Simulation summary

Calculations on the Si-for-Al substitution at a threefold Al bonded to three N, close to the interface between Si3N4 and the polar faces of Al0.25Ga0.75N (0.7 Å into the Al0.25Ga0.75N from interface 1, the metal face, (0001), of Al0.25Ga0.75N against Si3N4) with r2SCAN (remark: one site in one model; the defect moves or rebonds away from this site; not checked against measurements) yield a passivation reaction energy (negative if exothermic) exchanging atoms with Si and fcc Al (Fermi level at mid-gap of Al0.25Ga0.75N) of 1.43 eV.